crystal & symmetry & case & functional & remark & isotropic part a$_{iso}$ of the ¹⁸¹Ta hyperfine tensor [MHz] \\
\hline
HfO2 & Pca21 & Al on Hf's site next to Ta on Hf's site, charge +1, spin 1/2, about C1 symmetry, nucleus: Ta with 7 O at 1.93 to 2.26 Å, part of the defect, 4.19 Å from the atom with the most spin & PBEsol on HSE06 geometries & transition-metal guests' couplings missed their lab check; the PAW potential made test molecules' isotropic parts too large; the electron may be partly the host's own; the isotropic part lacks core polarization & -0.06 \\